amorphous HfO2 with 6.7×10¹⁴ OH/cm², reaction O-H* + Hf(NO3)4 → O-Hf(NO3)3* + HNO3, 1.19 nm² periodic slab, gas held at 10 Pa by transition-state theory on HSE06-D3(BJ)//r²SCAN+rVV10 (remark: r2SCAN+rVV10 missed its lab check on sticking probabilities; a lower, reacted state exists; one patch of a glass that a learned potential made) → log10 of net reaction events per site per second at 150 °C, disregarding competing reactions 1.2, log10 of net reaction events per site per second at 250 °C, disregarding competing reactions 3.3, log10 of net reaction events per site per second at 350 °C, disregarding competing reactions 4.0, log10 of net reaction events per site per second at 450 °C, disregarding competing reactions 4.0